First-principles data

When trigonal HfTe2 (0001) grown on cubic AlAs (111)B, fit 3 is calculated with r2SCAN+rVV10, the shortest distance across is 3.06 Å and the interface dipole is -0.249 eV.